DFT results

According to r2SCAN meta-GGA, BaAl₂ZrO₆ [No. 14] (+2.4% biaxial (001) strain at constant perpendicular cell length) has a mean distance to the nearest neighbour of 1.889 Å, a shortest distance from Zr to its first shell of neighbours of 2.020 Å and a longest distance from Zr to its first shell of neighbours of 2.345 Å.